Computed values

Compound, System, Functional, Shortest nonbonded distance from adsorbate N to surface Cl [Å]
"SiMe3(NMe2) adsorbed on Cu(100), with half a layer of Cl in fourfold hollows (c(2×2))", "coverage 0.99 per nm², intact", r2SCAN+rVV10, 3.15